formula	symmetry	theory	calculated bandgap [eV]
HfPtSi	F-43m	HSE06@PBE	1.51